Calculated properties

CoCs2Cl4 [Pnma, orthorhombic] | r2SCAN+U+rVV10 and HSE06 | ε_s: 6.4
Y3AlVS7 [P63] | r2SCAN and HSE06 | ε_s: 14.3
Ba2BiInSe5 [Cmc21] | r2SCAN and r2SCAN+rVV10 | ε_s: 22.5
Zr4O5N2 [I4cm, tetragonal] | r²SCAN | ε_s: 26.9
SrN2H4 [I41/amd, tetragonal] | r²SCAN (remark: has imaginary modes) | ε_s: 7.4
monoclinic Bi2O3 | r²SCAN | ε_s: 31.8; vs measured: static permittivity = 18.2 (298 K, at 2 MHz)
Al2AuAgO4 [P-6m2, hexagonal] | r²SCAN | ε_s: 10.9
PdLa2O2 [I4/mmm, tetragonal] | r²SCAN | ε_s: 38.5
AlCuTeSe [I212121, orthorhombic] | r²SCAN | ε_s: 9.7
BaPdSe2O6 [C2/c, monoclinic] | r²SCAN | ε_s: 7.8
kyanite (Al2SiO5) | r²SCAN | ε_s: 8.1; vs measured: static permittivity = 7.8 (kyanite)
WAg3O3F3 [R3, rhombohedral] | r²SCAN | ε_s: 16.0